transition-state theory on ωB97M-V//r²SCAN+rVV10 predicts that the reaction [C4H12NSi]* + Ru(cymene)(chd) → [C4H12NSi]Ru(cymene)* + chd (Ru(cymene)(chd) = (1,3-cyclohexadiene)(p-cymene)ruthenium) at a full inhibitor layer of bis(dimethylamino)dimethylsilane (bound by SiMe2(NMe2)2 + H* → SiC4H12N* + C2H7N; 2.1 per nm²) on OH-terminated amorphous SiO2 (4.1 OH nm⁻²) (1.45 nm² cell, gas at 10 Pa) (remark: not checked against measurements; no saddle was found; one patch of a glass that a learned potential made; the products lie above the transition state; the slab has a lower form; with estimated vibrations) has a log10 of the reaction probability per collision (250 °C) of -28.8.
RPBE//r²SCAN+rVV10 gives the reaction SiH4(g) → SiH3* + H* (dissociative adsorption) at the two atoms of one dimer (bare Si and bare Si) on clean Si(001)-2×1, calculated in a cell of four dimers (1.18 nm² cell) (remark: not checked against measurements) an adsorption energy before reaction (negative if bound) of 0.01 eV and a reaction energy (from the separated reactants to the product) of -1.66 eV.
DFT-r2SCAN predicts that the γ-line for a rigid shift of 1/2[1-10] on the (111) plane of BN [#216] (in the shuffle set) (remark: not checked against measurements) has a unstable stacking fault energy (relaxed only along the normal) of 7524 mJ/m², a fraction of the slip at the energy's maximum (relaxed only along the normal) of 0.5 and a greatest restoring stress (relaxed only along the normal) of 95.94 GPa.
DFT-r2SCAN predicts that hexagonal SiC (4H, P6₃mc) containing 7.6×10²⁰ Sb atoms/cm³ in place of 1.56% of the C atoms (periodic array of neutral dopants, site beside 4 Si (hexagonal), at the undoped r2SCAN lattice, site symmetry 3m, no spin-orbit coupling) (remark: the same calculation in HSE06 missed its lab check; another form is close in energy, and other methods may prefer it) has an optical effective mass along c (undoped host with as many electrons in rigid bands) of 0.556 m_e and an optical effective mass perpendicular to c (undoped host with as many electrons in rigid bands) of 0.375 m_e.
PBEsol on HSE06 geometries predicts that a Si dangling bond (backed by three Si, a centre of the Pb family) (charge 0; spin moment 1 μB; 1.0 Å into the Si from the interface; nearest its centre are Si at 0.0 Å, Si at 2.3 Å and Si at 2.4 Å) in a stack of nitrided SiO2 film on the Si(001) substrate (remark: atoms' shifts narrowly missed their lab check; one small model of the interface) has an initial-state N 1s binding-energy shift caused by the defect (one atom 3.9 Å from the defect's centre) of 0.06 eV.
DFT-HSE06 gives N(i) in bixbyite In2O3 (charge +1, spin 1, about C1 symmetry, nucleus: O with 4 In at 2.17 to 2.23 Å, 2.72 Å from the atom with the most spin) an isotropic ¹⁷O hyperfine coupling a of -4.02 MHz, an axial ¹⁷O hyperfine coupling b (A∥ = a + 2b) of -2.41 MHz, a net spin on the atom (in its Voronoi cell) of 0.032 electrons, a net s spin on the atom (in its PAW sphere) of 0.001 electrons and a net p spin on the atom (in its PAW sphere) of 0.027 electrons.
DFT-r2SCAN predicts that Si diffusion along the Σ5 (210)[001] symmetric tilt grain boundary in fcc Cu (remark: this method missed its lab check) has a migration barrier of the pair of substitutional Si and a vacancy on Cu sites (along [001]) of 0.65 eV, a migration barrier of the pair of substitutional Si and a vacancy on Cu sites (along [1-20]) of 0.72 eV, a migration barrier of the Si interstitial or interstitialcy (along [001]) of 0.66 eV and a migration barrier of the Si interstitial or interstitialcy (along [1-20]) of 1.16 eV.
r²SCAN+rVV10 predicts that a 3-atom Ti cluster on Al(111) (lowest form found, unreacted with the surface) (remark: this method missed its lab check; its magnetic state differs between methods) has a binding energy per atom against isolated adatoms (positive if bound) of 0.84 eV, an energy to detach one atom as an isolated adatom of 1.63 eV, an energy per atom relative to the bulk metal of 1.08 eV and a binding energy per atom against free atoms (positive if bound) of 3.79 eV.
DFT-r2SCAN gives a Ga atom (bonded to 5 O; 3.90 Å from the defect) at an O vacancy (charge 0; the missing O was bonded to 2 Ga; nearest metals Ga at 1.3 Å, Ga at 1.6 Å, Ga at 3.0 Å, Ga at 3.5 Å and Ga at 3.7 Å) in amorphous Ga2O3 (remark: not checked against measurements; a learned potential made the glass; includes a lasting rearrangement of the glass; with the core hole its sign may differ) an initial-state Ga 1s binding-energy shift (relative to its element's mean in the defect-free film) of -0.45 eV and an initial-state Ga 1s binding-energy shift (relative to the same atom without the defect) of -0.14 eV.
rev-vdW-DF2 gives the reaction CCCCHO* → CCCCO* + H* on Ru(10-11) (remark: not checked against measurements) a reaction energy (each species adsorbed separately) of 0.14 eV.
RPBE on rescaled r²SCAN geometries predicts that an isolated 0.46 nm thick (111) slab of Mo3Si [#223] (7 atomic layers, both faces Si-terminated) (remark: not checked against measurements) has an excess energy over the bulk crystal (0 K, surplus atoms referred to diamond Si) of 0.957 eV/atom and an excess energy per nominal surface area (0 K, surplus atoms referred to diamond Si) of 2.37 J/m².
ωB97M-V/C-PCM//B3LYP-D4 predicts that the Si-H cleavage reaction between the F⁻ anion and silicon in aqueous media (cluster model: Si(SiH3)F2-H) (3 further explicit waters, etchant at 1 mol/L, associative path) (remark: this method missed its lab check) has a Gibbs energy barrier at 25 °C (largest rise from the reactants or any minimum reached first, even off the path) of 89.8 kJ/mol and a log10 of the Eyring rate per bond in s⁻¹ (25 °C, 1 mol/L of etchant) of -2.9.
r²SCAN+rVV10 predicts that one Ne atom in non-crystalline ZrO2 (remark: not checked against measurements; a learned potential made the glass) has a barrier to permeation (highest point of the easiest path through the glass, relative to the free gas, median over 5 cells) of 2.98 eV, a barrier to permeation with zero-point energy (highest point of the easiest path through the glass, relative to the free gas, median over 5 cells) of 3.03 eV, a barrier to diffusion (highest point of the easiest path through the glass, relative to the lowest site, median over 5 cells) of 2.48 eV and a barrier to diffusion with zero-point energy (highest point of the easiest path through the glass, relative to the lowest site, median over 5 cells) of 2.49 eV.
rev-vdW-DF2 predicts that O2 adsorbed on the Ir(111) surface precovered with 2.9 × 10^14 CH2CHCH2/cm² (1.03 nm² cell) (remark: this method missed its lab check on clean surfaces) has an adsorption energy (negative if bound) of -1.83 eV and a change in adsorption energy from the clean surface (positive if weaker) of -0.23 eV.
r²SCAN+rVV10 gives polar o-ZrO2 co-doped on the cation sublattice with In (6.25%) and Ta (6.25%) (stress-free, one quasi-random Zr28In2Ta2O64 cell, uniform polarization reversal through the tetragonal structure) a volume per cation site (at the transition state) of 33.94 Å³ and a theoretical band gap (at the transition state) of 4.3 eV.
r²SCAN+rVV10//rev-vdW-DF2 gives the surface reaction RuO4_ad → RuO3_ad + O_ad on Al-terminated RuAl(100) in the presence of 22.3 coadsorbed Ru per nm² (1.07 nm² cell) (remark: the same calculation in rev-vdW-DF2 missed its lab check on clean surfaces' barriers; the program warned about an electronic state; it may split as it lands; the surface itself rearranges; the layer rearranges into a lower form than its reference; the layer is metastable) an activation barrier from the adsorbed reactant of 1.58 eV.
rev-vdW-DF2 gives neighbouring upper- and lower-sublayer Se vacancies in free-standing monolayer 1T-ZrSe2 (remark: a shallow level, mostly set by the cell's size; depends on the cell's size; an unsure charge correction; its spin or shape changed in this method; such values missed their lab check) a transition level above valence band (+2/+1) of 0.08 eV, a transition level below conduction band (+2/+1) of 0.38 eV and a transition level relative to the vacuum level (+2/+1) of -5.69 eV.
r²SCAN+rVV10 gives AlCl3 adsorbed on a bare InP(110) slab (coverage 0.68 per nm², intact) a net Bader charge on the adsorbate of -0.01 e and a vacuum level shift on adsorption of 0.49 eV.
one-shot HSE06 on r²SCAN+rVV10 orbitals and geometries predicts that a freestanding HfO2 membrane with (010) faces and 3 cation layers, derived from the monoclinic P21/c polymorph (bare) (remark: not checked against measurements; it may have no barrier to the lower form; only metastable) has a surface energy (mean of both faces) of 2.1 J/m2 and an energy relative to the bulk monoclinic (P21/c) phase of 1176.5 meV per cation.
B3LYP-D4/C-PCM with no outer waters predicts that the neutral complex [Mg(HO2)(OH)(H2O)3] in water (trigonal bipyramidal, singlet, ligand bound by 1 O, protonated at O; ligand, in any protonation state: peroxide) has a highest harmonic wavenumber of 3846 cm-1.
DFT-PBEsol predicts that YRu2Ge2 [I4/mmm] (r2SCAN structure) has a mean Fermi velocity of 5.30 ×10⁵ m/s.
transition-state theory on HSE06-D3(BJ)//r²SCAN+rVV10 gives the ligand transfer F* + Si(CH3)4 → CH3* + SiF(CH3)3, which hands CH3 to a top Zr atom (originally bonded to 6 F) on β-ZrF4 (100) surface (1.54 nm² cell) (remark: r2SCAN+rVV10 missed its lab check on barriers; a lower path may exist) a log10 of the rate constant of crossing the barrier in s⁻¹ (from the adsorbed state, 150 °C) of -7.0, a log10 of the rate constant of crossing the barrier in s⁻¹ (from the adsorbed state, 250 °C) of -3.5 and a log10 of the rate constant of crossing the barrier in s⁻¹ (from the adsorbed state, 350 °C) of -1.1.
DFT-PBEsol gives Ti-doped t-HfO2 (P42/nmc, 6.25% Ti on cation sites) (clamped to the polar phase's (111) plane at 0% biaxial strain, in its own lowest orientation, one quasi-random Hf30Ti2O64 cell) (remark: not checked against measurements; the tetragonal cell is distorted, and is tetragonal only on average) a shortest edge of the pseudocubic cell of 5.048 Å, a middle edge of the pseudocubic cell of 5.055 Å and a longest edge of the pseudocubic cell of 5.194 Å.
ωB97M-V/SMD//B3LYP-D4 predicts that the transition state in the aqueous cleavage of the Al-O bond of [AlF2(H2O)3-OH2]⁺ by water (3 further explicit waters, in pure water, water exchange; at this point: Al-O breaks) has a Al-O Wiberg bond order (bond to the leaving group) of 0.09, an intrinsic atomic orbital charge on the central Al of 1.57 e and an intrinsic atomic orbital charge on the leaving O of -0.73 e.